Computed values

## Ru2Al3 [#139], vacancy-assisted Os migration, substituting for Al, as a complex with a vacant Al site
DFT-r2SCAN results
remark: not checked against measurements; the host rearranges differently round the pair and the lone vacancy; in the lowest pair an atom of Ru has filled the Al vacancy and left its own site empty
vacancy–solute binding energy, positive for attraction: 0.40 eV

## loss of one H atom from adsorbed CH3CH(CH3)OH to the Ir(111) surface, leaving CH3C(CH3)OH* and H*, at a chlorine precoverage of 7.8 atoms per nm², surface cell area 1.03 nm²
rev-vdW-DF2 results
remark: the barrier may be too high, as the path starts above the reactants' lowest state; the search may have missed a lower arrangement of the layer; the barrier may be too low, as DFT didn't follow the whole path
dTS(C-H), breaking bond: 1.66 Å
TS imaginary mode frequency with a frozen slab (absolute value): 286 1/cm
total net Bader charge of the adsorbed species in the TS geometry: 0.43 e
ΔE_ZPE‡ for the forward reaction: -0.17 eV

## N$_2$H$_4$(ads) → NH$_2$NH(ads) + H(ads) on Ru(0001) at a CH$_3$ precoverage of 5.9 nm⁻², 1.02 nm² cell
harmonic transition-state theory on rev-vdW-DF2 results
remark: this method missed its lab check on clean surfaces' barriers; any barrier to entering the layer is left out
log10 of the reactive sticking probability at 300 °C, assuming no blocking by the layer: 0.0

## ordered Hf0.5Zr0.5O2 [#7], Ta–Ga complex (Ta_Hf–Ga_Hf), polar orthorhombic phase, Hf and Zr in alternate (001) planes, charge -2, atom: O with 1 Ta at 1.90 Å, 2 Zr at 2.13 to 2.23 Å and 1 O at 2.43 Å, 1.9 Å from the defect
HSE06 ΔSCF on r2SCAN geometries results
remark: such values missed their lab check
O 1s core-level shift relative to the same site in the perfect crystal: -0.82 eV
O 1s XPS chemical shift vs. the mean of all oxygen sites in the defect-free crystal: -0.58 eV

## InGaZnO4 in the amorphous phase, O atom (bonded to 1 In, 1 Ga and 1 Zn; 2.62 Å from the defect) at an O vacancy with one H 4.1 Å away (charge -1; as H on metal; the missing O was bonded to 2 Ga and 1 Zn; the metals nearest to the vacant site are In at 2.0 Å, In at 2.1 Å, In at 2.4 Å, Ga at 2.8 Å and Ga at 3.5 Å)
HSE06 on r2SCAN geometries results
remark: such values missed their lab check; a learned potential made the glass; it may ionize in a larger cell; metals trap two of the electrons, and in HSE06 such forms are almost never as stable as charge +1
nuclear quadrupole coupling constant C_Q of ¹⁷O: 6.35 MHz

## AlN, Mg–Hf complex (Mg_Al–Hf_Al), charge -1, spin 1/2, about Cs symmetry, nucleus: N with 4 Al at 1.87 to 1.90 Å, 3.55 Å from the atom with the most spin
DD-PBE0 on HSE06 geometries results
isotropic part of the nitrogen-14 hyperfine tensor: 25.7 MHz
dipolar hyperfine coupling T of ¹⁴N (A∥ = A_iso + 2T): 1.55 MHz
integrated spin magnetization in the atom's Voronoi volume: 0.047 electrons

## rearranged NH2/NH-terminated amorphous Si3N4 after adsorption of 3.4 HF/nm², 1.16 nm² surface cell
r2SCAN+rVV10 results
remark: a rebuilt layer, which a real surface needn't reach; one patch of a glass that a learned potential made; the starting surface has a lower form
E_vac(modified) − E_vac(unmodified), each relative to the potential deep in the slab: -0.16 eV

## rutile GeO2 [P42/mnm], Cr on Ge's site, charge -1, spin 3/2, about D2h symmetry, nucleus: Ge with 6 O at 1.84 to 1.92 Å, 2.86 Å from the atom with the most spin, mean of 2 alike
DD-PBE0 on HSE06 geometries results
remark: the isotropic part lacks core polarization
⁷³Ge Fermi contact hyperfine interaction: -6.58 MHz
anisotropic ⁷³Ge hyperfine coupling constant b (A∥ = a + 2b): -0.17 MHz

## amorphous Ga2O3, O atom (bonded to 3 Ga; 2.62 Å from the defect) at an O vacancy holding one H (charge -1; as H on metal; the missing O was bonded to 3 Ga; nearest metals Ga at 1.4 Å, Ga at 1.5 Å, Ga at 2.6 Å, Ga at 2.8 Å and Ga at 3.4 Å)
DFT-r2SCAN results
remark: such values missed their lab check; a learned potential made the glass; the structure isn't a minimum in HSE06; metals trap two of the electrons
nuclear quadrupole coupling constant C_Q of ¹⁷O: 4.87 MHz
EFG asymmetry parameter η: 0.70

## a free-standing (110) film of 6 cation layers cut from rutile (P42/mnm) TiO2, 2×1 cell, bare, doped with 2 Nd for Ti and 1 O vacancy per 38 Å² cell, dopants in the outermost cation layer
one-shot HSE06 on r2SCAN+rVV10 orbitals and geometries results
remark: the same calculation in r2SCAN+rVV10 missed its lab check
ΔE_seg from the slab center, negative if favorable: -0.167 eV per Nd

## SiHI2 adsorbed on Si-terminated tetragonal MoSi2(112) precovered with 3.6 (Cp) per nm², surface cell area 1.65 nm²
optB88-vdW//rev-vdW-DF2 results
remark: the same calculation in rev-vdW-DF2 missed its lab check on clean surfaces; the layer rearranges into a higher form than its reference, and a lower one may exist; the search may have missed a lower arrangement of the layer
formation energy E_f with respect to gaseous HI, SiH4 and H2: -1.53 eV

## the gas-phase protolysis Sc(Me-amd)Cp2 + CH3OH → Sc(Me-amd)(CH3O)Cp + CpH, Me-amd: N,N'-dimethylacetamidinate
PBE0-D3(BJ)//ωB97X-D3(BJ) results
remark: the same calculation in ωB97M-V missed its lab check on transition metals' reaction enthalpies
heat of reaction ΔH at 298 K: 21.9 kJ mol⁻¹